Calculated properties

With r2SCAN meta-GGA, we obtain for the (100) surface of CrCo5 in C2/m (14.7 Å film) (remark: doubtful) a density of states within about 0.2 eV of the Fermi level of 0.926 states/eV per atom, a spin polarisation near the Fermi level of -45.37 % and a largest spin moment on one atom of 2.900 μB.
Calculations on the VMnFeGa (110) surface in F4̄3m (t_film = 6.0 Å) with r2SCAN+rVV10 (remark: doubtful) yield a density of states within about 0.2 eV of the Fermi level of 0.516 states/eV per atom, a spin polarisation near the Fermi level of -25.42 % and a largest spin moment on one atom of 3.939 μB.
With GGA-PBEsol, we obtain for Pt₈In in I4/mmm a density of states within about 0.2 eV of the Fermi level of 0.974 states/eV per atom, a shear modulus (Hill average) of 74.33 GPa, a Young's modulus (Hill average) of 203.6 GPa, an elastic constant C11 of 374.9 GPa, an elastic constant C12 of 182.4 GPa and an elastic constant C13 of 225.0 GPa.
With optB88-vdW, we obtain for the (110) surface of IrRhZnAl in F-43m (10.5 Å film) a density of states within about 0.2 eV of the Fermi level of 0.430 states/eV per atom.
With GGA-PBEsol, we obtain for the Sr₂PtAl (112̄0) surface in R3m (t_film = 8.7 Å) (remark: doubtful) a density of states within about 0.2 eV of the Fermi level of 0.728 states/eV per atom.
With GGA-PBEsol, we obtain for SrNiGeN in P4/nmm (remark: doubtful) a density of states within about 0.2 eV of the Fermi level of 0.286 states/eV per atom.
With r2SCAN+rVV10, we obtain for the ZrNb₃Al₂C₂ (112̄0) surface in P3m1 (t_film = 6.3 Å) a density of states within about 0.2 eV of the Fermi level of 0.636 states/eV per atom.
With DFT-LDA, we obtain for the CmPd₃ (111) surface in Pm3̄m (t_film = 4.7 Å) (remark: not the ground state) a density of states within about 0.2 eV of the Fermi level of 0.527 states/eV per atom, a spin polarisation near the Fermi level of 7.93 % and a largest spin moment on one atom of 6.605 μB.
With HSE06 hybrid DFT, we obtain for Hf₂NiSi₂ in C2/m a density of states within about 0.2 eV of the Fermi level of 0.395 states/eV per atom.
Calculations on the Sc₂S (110) surface in P4/nmm (t_film = 10.2 Å) with HSE06 hybrid DFT yield a density of states within about 0.2 eV of the Fermi level of 0.469 states/eV per atom.
With DFT-LDA, we obtain for Mg₂Pd₃Zn in P4/mmm a density of states within about 0.2 eV of the Fermi level of 0.293 states/eV per atom.
Calculations on the Ti₃Ga (001) surface in Pmmn (t_film = 10.2 Å) with HISS yield a density of states within about 0.2 eV of the Fermi level of 0.553 states/eV per atom.